| Crystal | Space group | Case | Method | Remark | Result |
|---|---|---|---|---|---|
| Au3NbSe2Te2 | Cmm2 | - | PET-OMAD-S (machine-learned potential) | - | bulk modulus 32 GPa |
| NPSc2 | P4/mmm, No. 123 | at 1.5 GPa | DFT-PBEsol | - | volume 15 Å³/atom |
| 1T-CrTe2 | - | - | BEEF-vdW | without LO-TO splitting | top optical phonon 218 cm-1 |
| Li2O | Fm-3m | +4.5% uniaxial strain along [111] | DFT-r2SCAN | - | mean electron mass 0.52 m_e |
| CaGeZn | P63mc, No. 186 | at 0.5 GPa | DFT (LDA) | without LO-TO splitting | top optical phonon 253 cm-1 |
| Ag2Hf | P6/mmm, No. 191 | - | N12 | - | density of states within about 0.2 eV of the Fermi level 0.627 states/eV per atom; mean Fermi velocity 5.168 10⁵ m/s; shear modulus (Hill average) 48.96 GPa; Young's modulus (Hill average) 129.2 GPa; elastic constant C11 206.5 GPa; elastic constant C12 95.95 GPa |
| TaNb2Si2 | P4/mbm | - | DFT-r2SCAN | - | resistivity from phonons at 300 K (in the basal plane) 38.05 μΩ cm; resistivity from phonons at 300 K (along c) 76.08 μΩ cm; electron-phonon coupling constant λ 0.708; electrons' mean free path at 300 K 3.243 nm |
| C4MoSi2V | P3m1, No. 156 | - | DFT-PBEsol | - | density 4.727 g/cm³; mean distance to the nearest neighbour 1.900 Å; lattice constant a 3.093 Å; lattice constant c 10.65 Å; mean distance from the V site to its 4 nearest neighbours 1.922 Å |
| In3ScAl2Sb6 | Pmm2 | - | N12 | - | theoretical smallest direct gap 0.549 eV |
| O4SiSn | P2221, No. 17 | - | MS1 | - | volume 18 Å³/atom |
| CaCuPtSi2 | I-4m2, No. 119 | +1.2% biaxial strain in the (001) plane | PET-OMAD-S (machine-learned potential) | - | lowest optical phonon at the zone centre (negative if imaginary) 83.32 cm⁻¹ |
| AgO3P | C2/m, No. 12 | - | DFT-PBEsol | - | mean electron mass 0.42 m_e |